DFT results

Cd2B2O5 (P-1, #2), mercury-for-boron substitution (site 1 of 2), 1 in 8 by r²SCAN → total spin moment per cell 1 Bohr magnetons, maximum atom-resolved spin moment 0.404 Bohr magnetons
CsLaIn2Br6 (R3, #146), neutral vacant bromine site (2-fold site), 30-atom cell by DFT-LDA → total spin moment per cell 1 Bohr magnetons, maximum atom-resolved spin moment 0.384 Bohr magnetons
pyrochlore In2Ge2O7, mercury-for-indium substitution, 1 in 8 by optB88-vdW → total spin moment per cell 1 Bohr magnetons, maximum atom-resolved spin moment 0.116 Bohr magnetons
RuIn2BiO8 (Cmmm), neutral O vacancy (next to 1 Bi, 1 In and 1 Ru), 24-atom cell by HSE (remark: doubtful: the cells may be in different spin or electronic states, so their differences needn't come from the stated change) → total spin moment per cell 4 Bohr magnetons, maximum atom-resolved spin moment 1.711 Bohr magnetons
In8PAs3Sb4 (R3m, #160), neutral phosphorus self-interstitial, 48-atom cell by HSE → total spin moment per cell 1 Bohr magnetons, maximum atom-resolved spin moment 0.312 Bohr magnetons
cubic Y2O3, cadmium-for-yttrium substitution (site 1 of 2), 1 in 16 by r²SCAN+D3(BJ) → total spin moment per cell 1 Bohr magnetons, maximum atom-resolved spin moment 0.128 Bohr magnetons
Rb2PdH4 (P42/mnm, #136), antimony-for-palladium substitution, 1 in 8 by GGA-PBEsol → total spin moment per cell 1 Bohr magnetons, maximum atom-resolved spin moment 0.077 Bohr magnetons
CsCaCO3F (P-62m), B substituting for C (site 2 of 2), 1 in 6 by rMS-RPBEl → total spin moment per cell 0.939 Bohr magnetons, maximum atom-resolved spin moment 0.208 Bohr magnetons
Rb4CdP2 (R-3m, #166), germanium-for-phosphorus substitution, 1 in 8 by HSE → total spin moment per cell 1 Bohr magnetons, maximum atom-resolved spin moment 0.265 Bohr magnetons
LaLu2TaO7 (Cmcm, #63), titanium-for-tantalum substitution, 1 in 4 by r²SCAN (remark: doubtful: the moment doesn't fit the electron count, so bands are partly filled on this k-mesh) → total spin moment per cell 0.697 Bohr magnetons, maximum atom-resolved spin moment 0.071 Bohr magnetons
MgCu2SiSe4 (Pmn21, #31), tungsten-for-silicon substitution, 25% W by DFT-LDA → total spin moment per cell 2 Bohr magnetons, maximum atom-resolved spin moment 1.409 Bohr magnetons
Sr2CoNbO6 (Fm-3m, #225), neutral strontium-on-niobium antisite, 40-atom cell by mBEEF → total spin moment per cell 9 Bohr magnetons, maximum atom-resolved spin moment 2.174 Bohr magnetons
Cs2AgVS4 (Fddd, #70), tungsten-for-vanadium substitution, 1 in 4 by GGA-PBEsol → total spin moment per cell 1 Bohr magnetons, maximum atom-resolved spin moment 0.266 Bohr magnetons
CrVP2O8F2 (P-1), neutral P vacancy, 28-atom cell by r²SCAN+rVV10 → total spin moment per cell 1 Bohr magnetons, maximum atom-resolved spin moment 1.002 Bohr magnetons
HfSSe (P1, #1), arsenic-for-selenium substitution (site 1 of 5), 1 in 10 by rVV10 (remark: doubtful) → total spin moment per cell 0.212 Bohr magnetons, maximum atom-resolved spin moment 0.056 Bohr magnetons
Lu2SiO5 (P21/c, #14), zinc-for-silicon substitution, 1 in 4 by r²SCAN → total spin moment per cell 2 Bohr magnetons, maximum atom-resolved spin moment 0.524 Bohr magnetons